Simulation summary

Within phonons alone in r2SCAN, at 300 K, Ho2GaSe (space group Cmcm) is found to have a mean free path of electrons at 300 K in r2SCAN, with any correction for spin-orbit coupling of 6.9 nm and a phonon-limited resistivity at 300 K of 37.93 μΩ cm.
Zr2Sn3Si (space group Pmma) was studied in the Boltzmann equation for a metal (on r2SCAN's electron-phonon coupling, with PBEsol's spin-orbit correction), where its mean free path of electrons at 300 K in r2SCAN, with any correction for spin-orbit coupling equals 10.6 nm, its phonon-limited resistivity at 300 K in r2SCAN, with any correction for spin-orbit coupling equals 32.50 μΩ cm, its resistivity at 300 K of a square wire 8 nm wide in r2SCAN, with any correction for spin-orbit coupling equals 46.2 μΩ cm, its Drude lifetime of the electrons at 300 K in r2SCAN, with any correction for spin-orbit coupling equals 17.2 fs, its ratio of the highest to the lowest resistivity by direction equals 4.58 and its phonon-limited resistivity at 300 K along the best direction equals 22.79 μΩ cm.
NbVGeC (space group P-3m1) was studied in phonons alone in r2SCAN, at 300 K, where its mean free path of electrons at 300 K in r2SCAN, with any correction for spin-orbit coupling equals 5.0 nm and its phonon-limited resistivity at 300 K equals 30.61 μΩ cm.
Within phonons alone in r2SCAN, at 300 K, YGe2 (space group Cmmm) is found to have a mean free path of electrons at 300 K in r2SCAN, with any correction for spin-orbit coupling of 4.7 nm and a phonon-limited resistivity at 300 K of 57.72 μΩ cm. Experimentally, YGe2 (phase not stated) has a resistivity of 98 μΩ cm (298 K).